Calculated properties

Calculations on tetragonal La₅AuS₈ in No. 82 with HSE06 yield a calculated direct band gap of 2.328 eV.
Calculations on cubic Cs₂KYBr₆ in No. 225 with r²SCAN yield a calculated direct band gap of 4.886 eV.
Calculations on hexagonal K₆AsBi in No. 187 with PBEsol (remark: doubtful: the gap is so narrow that the bands may be crossed or inverted) yield a calculated direct band gap of 0.120 eV.
With OFR2, we obtain for AgSc4AlSe8 in P-42m (+2.4% uniaxial strain along [100], other dimensions held) a calculated direct band gap of 1.814 eV.
Calculations on monoclinic benzene (C₆H₆) (at 1 GPa) with DD-r2SCANH yield a calculated direct band gap of 6.881 eV.
Calculations on cubic Ba₂TlSbO₆ in No. 225 (-3% biaxial strain in the (001) plane) with HSE06 yield a calculated direct band gap of 1.458 eV, an energy relative to the unstrained structure of 24.00 meV per atom and an average in-plane stress (tensile positive) of -9.143 GPa.
Calculations on Ag2In4BiSbSe4 in C222 (on the lattice of Ag2In4BiSbTe4) with PBE0 yield a calculated direct band gap of 0.372 eV.
With TASK, we obtain for monoclinic Ba₃MoS₆ in No. 12 a calculated direct band gap of 0.484 eV.